Computed values

a vacuum-separated ZrO2 (111) slab containing 4 cation planes and constructed from the cubic structure (space group Fm-3m) (pristine surface, fixed symmetry) was studied in HSE06 on r²SCAN+rVV10 geometries (remark: not checked against measurements; keeps its phase only while its symmetry is held; the k-mesh can miss a band edge), where its E_vac − E_CBM(bulk) averaged over both faces equals 2.83 eV. Within r²SCAN+rVV10, a free-standing (110) film of 6 cation layers cut from tetragonal (P42/nmc) Hf0.5Zr0.5O2 (indexed on a 3.6 × 3.6 × 5.2 Å cell, Hf and Zr in alternate planes, with 2 HCl taken up on each face per 26 Å² cell) (remark: not checked against measurements; it may have no barrier to the lower form; sensitive to the arrangement of H; only metastable; the k-mesh can miss a band edge) is found to have an E_vac − E_CBM(bulk) averaged over both faces of 4.07 eV. Within one-shot HSE06 on r²SCAN+rVV10 orbitals and geometries, a free-standing (001) slab of tetragonal (P42/nmc) HfO2 with 6 cation layers (hkl for a 3.6 × 3.6 × 5.2 Å cell, ε_biax = -3%, bare) (remark: not checked against measurements; the k-mesh can miss a band edge) is found to have an E_vac − E_CBM(bulk) averaged over both faces of 2.71 eV.